Simulation summary

Crystal & Case & Theory & Remark & log10 of the reaction rate per free site in s⁻¹ from the gas at 1 Torr and 400 °C & log10 of the reaction rate per free site in s⁻¹ from the gas at 1 Torr and 600 °C & log10 of the reaction rate per free site in s⁻¹ from the gas at 1 Torr and 800 °C & log10 of the reaction rate per free site in s⁻¹ from the gas at 1 Torr and 1000 °C & log10 k (s⁻¹) for barrier crossing from the adsorbed state, 400 °C & log10 k (s⁻¹) for barrier crossing from the adsorbed state, 600 °C \\
\hline
otherwise H-terminated Si(110) & reaction Si3H8(g) → SiH(SiH3)2* + H* (dissociative adsorption) at two bonded surface atoms (bare Si and bare Si), 1.25 nm² cell & transition-state theory on HSE06-D3(BJ)//r2SCAN+rVV10 with a CCSD(T) cluster correction & r2SCAN+rVV10 missed its lab check on barriers & 1.5 & 1.3 & 1.2 & 1.2 & 9.4 & 10.1 \\